DFT results

compound  symmetry  functional  calculated bandgap energy [eV]
AlPtCa  P6̄2m, no. 189  BLYP  0.0
Sn₂Pb₂HgTe₅  Imm2, no. 44  HSE12  0.0